DFT results

Q: What does transition-state theory on rev-vdW-DF2//r2SCAN+rVV10 give for H2O adsorbed on a full inhibitor layer of diethyl sulfide (bound by Et2S → C2H5S* + C2H5*; 2.5 per nm²) on bare Ru(0001) (1.57 nm² cell, gas at 10 Pa) (remark: r2SCAN+rVV10 missed its lab check on layers' densities and losses; the reference surface relaxed to a lower form)?
A: The log10 of the equilibrium fractional coverage by the intact molecule, ignoring reactions (250 °C) is -8.9.

Task: estimate the HSE06-D3(BJ)//r2SCAN+rVV10 result for the reaction [C5H15NSi]* + HfCl4 → [C5H15NSi]·HfCl4 at a full inhibitor layer of (dimethylamino)trimethylsilane (bound by SiMe3(NMe2) → SiMe3(NMe2)*; 0.9 per nm²) on F-terminated amorphous Al2O3 (7.2 F nm⁻²) (1.11 nm² cell) (remark: not checked against measurements; one patch of a glass that a learned potential made; the slab has a lower form).
Answer: transition-state energy (relative to the separated reactants) 0.98 eV, activation barrier (from the adsorbed state) 2.47 eV, reaction energy (from the separated reactants to the adsorbed products) 0.10 eV and reaction energy (from the separated reactants to the separated products) 1.15 eV

Task: estimate the transition-state theory on optB88-vdW//r2SCAN+rVV10 result for the reaction HfCl4 → HfCl3* + Cl* at a full inhibitor layer of FC6H4NH2 (bound by FC6H4NH2 → C6H5NF* + ½ H2; 5.4 per nm²), less one molecule per cell, on Cu (111), bare (1.48 nm² cell, gas at 10 Pa) (remark: not checked against measurements; the inhibitors move aside, over an unknown barrier; the product can fall back, so it assumes a further step that takes 1 s; the top may be a constrained point on the way into the layer; with estimated vibrations).
Answer: log10 of the net rate per site in s⁻¹, ignoring competing reactions (150 °C) -17.1, log10 of the net rate per site in s⁻¹, ignoring competing reactions (250 °C) -16.2 and log10 of the net rate per site in s⁻¹, ignoring competing reactions (350 °C) -15.5

Q: What does transition-state theory on HSE06-D3(BJ)//r2SCAN+rVV10 give for the reaction [C4H9S]* + ZnEt2 → Et* + [C4H9S]ZnEt (ZnEt2 = diethylzinc) at a full inhibitor layer of butanethiol (bound by BuSH + OH* → C4H9S* + H2O; 3.3 per nm²), less one molecule per cell, on a-HfO2 with a surface OH coverage of 6.7 per nm² (1.19 nm² cell, gas at 10 Pa) (remark: not checked against measurements; one patch of a glass that a learned potential made; with estimated vibrations)?
A: The log10 of the rate constant of the reaction from the adsorbed state in s⁻¹ (250 °C) is 3.5.

Task: estimate the rev-vdW-DF2//r2SCAN+rVV10 result for the reaction HfCp2Me2 → Hf(C5H5)2Me* + Me* (HfCp2Me2 = bis(cyclopentadienyl)dimethylhafnium) at a full inhibitor layer of aniline (bound by aniline → C6H6N* + ½ H2; 2.7 per nm²), less one molecule per cell, on W (110), bare (1.48 nm² cell) (remark: not checked against measurements).
Answer: reaction energy (from the separated reactants to the adsorbed products) -0.67 eV

Task: estimate the r2SCAN+rVV10 result for the reaction Ru(EtCp)2 → RuC14H17* + H* (Ru(EtCp)2 = bis(ethylcyclopentadienyl)ruthenium) at a full inhibitor layer of butanethiol (bound by BuSH → C4H9S* + H*; 0.7 per nm²) on dehydrated amorphous SiO2 with 1.4 free OH groups per nm² and strained, exposed Si atoms (1.45 nm² cell) (remark: not checked against measurements; one patch of a glass that a learned potential made; the slab has a lower form).
Answer: reaction energy (from the separated reactants to the adsorbed products) 0.00 eV

Task: estimate the r2SCAN+rVV10 result for the reaction [C6H6N]* + ZrCl4 → Cl* + [C6H6N]ZrCl3 at a full inhibitor layer of aniline (bound by aniline → C6H6N* + ½ H2; 4.5 per nm²) on bare TiN(100) (1.78 nm² cell) (remark: not checked against measurements; in the adsorbed product the ligand only bridges to the surface).
Answer: reaction energy (from the separated reactants to the adsorbed products) 0.38 eV